Calculated properties

r2SCAN run on AlGa2P2Sb in #8, ε_biax = +1% in the (100) plane finished: unit-cell edge length a = 13.28 Å, unit-cell parameter b = 4.059 Å, cell length c = 5.743 Å, ρ_calc = 4.162 g/cc, average nearest-neighbor distance = 2.417 Å, smallest first-neighbour distance of antimony = 2.605 Å